DFT results

Task: estimate the r²SCAN result for Ga2Al3O8 (C2/m).
Answer: lattice parameter a 9.728 Å, b-axis lattice constant 5.710 Å, cell length c 4.896 Å, D_calc 4.580 g/cc, average nearest-neighbor distance ⟨d_NN⟩ 1.855 Å and ∠(a, c) of the conventional cell 111.8 deg

Q: What does vdW-DF-cx give for Ba2Lu2O5 (P4/mmm) (at 4 GPa)?
A: The average volume per atom is 16.4 Å3/atom.

Q: What does PBEsol give for LuNb2O8Y (C2) (remark: doubtful)?
A: The electron band mass is 1.47 mₑ.

Task: estimate the PET-OMAD-S (machine-learned potential) result for AuAg (P-6m2).
Answer: average volume per atom 20.7 Å3/atom

Task: estimate the r²SCAN result for Rb2ZrClI2Br3 (Fmm2) (remark: doubtful: the cell and its end members may not have kept one structure).
Answer: mixing energy relative to Rb2ZrClBr5 and Rb2ZrClI5 in the I4mm structure 3.085 meV atom⁻¹

Q: What does PBEsol give for La2NiZn (R3m) (remark: without LO-TO splitting)?
A: The top zone-centre optical mode is 201 cm-1.

Q: What does PBEsol+D3 give for ZnIn2SnO6 (R3) (-2.4% uniaxial strain along [0001])?
A: The average volume per atom is 12.0 Å3/atom.

Task: estimate the PBEsol result for AlCdGeN3 (P2_1).
Answer: polycrystalline transverse sound velocity 3.880 km/s and Debye temperature from elastic constants 561.1 K